DFT results

compound	symmetry	case	method	remark	result
Si substituting for Ta in amorphous TaC	-	site-averaged	RPBE on r2SCAN geometries	not checked against measurements; a learned potential made the glass	E_f of the substitutional defect relative to bulk Si and bulk Ta 2.56 eV
otherwise H-covered Si0.25Ge0.75(001)-2×1	-	band of the antisymmetric Si-H stretch of SiH3 bonded to Si (4 modes per cell) at the reacting site after the step Si2H6(g) → SiH3* + SiH3* (at the two atoms of one dimer (bare Si and bare Si)), 2.5 nm² cell	DFT-PBEsol	not checked against measurements; the product may have lower forms; rough, from few k-points	infrared band strength per cell, summed over the two in-plane axes 330 km/mol
CuAl2	I4/mcm	free-standing 0.48 nm diameter [001] nanowire, 6 atoms per repeat, as Al4Cu2	PBEsol on rescaled r2SCAN geometries	-	N(E_F) (with broadening, E_F within the gap) 0.204 states/(eV atom)
free pair of neutral magnesium and bismuth atoms	-	energies in the center-of-mass system, collision at zero impact parameter, lowest state found	scalar-relativistic Hartree-Fock	not checked against measurements; lacks spin-orbit coupling, which matters here	r_min at 1 eV 2.380 Å; r_min at 3 eV 2.110 Å; r_min at 10 eV 1.731 Å; r_min at 30 eV 1.392 Å; r_min at 100 eV 1.070 Å
gas-phase ligand-exchange intermediate (reactants B(CH3)3 + BH3, products BH(CH3)2 + BH2CH3)	-	spin multiplicity 1, containing both the breaking and the forming bonds	PBE0-D3(BJ)//ωB97X-D3(BJ)	not checked against measurements	298 K enthalpy referenced to the isolated reactants -95.2 kJ mol⁻¹
amorphous SiO2 with 4.1 OH per nm²	-	Si3H8 adsorbed, 1.45 nm² cell	optB88-vdW//r2SCAN+rVV10	not checked against measurements; one patch of a glass that a learned potential made; the slab has a lower form	adsorption energy for molecular (undissociated) adsorption, negative if favorable -0.90 eV
gas-phase dissociation HfCpBr3⁻ → HfBr3⁻ + Cp	-	-	ωB97M-V//ωB97X-D3(BJ)	not checked against measurements	fragmentation energy at 0 K 4.19 eV
Ti(NH3)CpCl2 adsorbed on N/Ti-terminated TiN(100)	-	-	rev-vdW-DF2	some starts fell apart, so it may be short-lived	shortest interfacial Ti–N bond, adsorbate Ti to surface N 2.15 Å; nearest-neighbour distance from adsorbate Ti to surface Ti 2.99 Å; shortest interfacial Cl–Ti bond, adsorbate Cl to surface Ti 2.49 Å; longest Ti–C bond in the adsorbed species 2.44 Å; longest intra-adsorbate C-C bond length 1.42 Å; Ti-Cl bond length of the adsorbed species 2.52 Å
beta-Ga2O3	C2/m	F on O's site next to N on O's site, charge +1, spin 1/2, on the O site with 3 Ga at a mean 1.91 Å and the O site with 3 Ga at a mean 1.87 Å, about C1 symmetry, nucleus: Ga with 1 N at 1.93 Å and 4 O at 1.94 to 2.08 Å, 1.93 Å from the atom with the most spin	DD-PBE0 on HSE06 geometries	the isotropic part lacks core polarization	Fermi contact term for ⁶⁹Ga -135 MHz; axial hyperfine coupling constant b of ⁶⁹Ga (with A∥ = a + 2b) 2.30 MHz
vacuum-separated Hf0.5Zr0.5O2 (011) slab containing 8 cation planes and constructed from the non-centrosymmetric orthorhombic structure (space group Pca2_1)	-	polar axis along c, alternating Hf and Zr planes, 1 HCl adsorbed per 37 Å² surface cell on each side	r2SCAN on r2SCAN+rVV10 geometries	not checked against measurements; includes the effect of the field from its faces' net charge; it may have no barrier to the lower form; only metastable	surface excess energy per unit area relative to the parent crystal and gaseous HCl at 0 K, averaged over both sides 0.867 J/m²; formation energy relative to monoclinic P21/c bulk and gas-phase HCl at 0 K 308.1 meV per cation
CH2C(O)CHCC(a) → CCCHCO(a) + CH2(a) on the ruthenium (10-11) surface	-	-	optB88-vdW//rev-vdW-DF2	not checked against measurements	energy change of the surface reaction, each species adsorbed on its own 0.20 eV
amorphous Ga-Zn mixed oxide with a molar Ga-to-Zn ratio of 1:1	-	O atom (bonded to 2 Ga and 1 Zn; 3.38 Å from the defect) at interstitial H (charge -1; as H on metal; nearest metals Zn at 1.7 Å, Zn at 1.9 Å, Ga at 2.4 Å, Ga at 3.2 Å and Zn at 3.3 Å)	DFT-r2SCAN	such values missed their lab check; a learned potential made the glass; usually not the lowest form at this charge	¹⁷O quadrupolar coupling constant C_Q 4.87 MHz; η (EFG) 0.79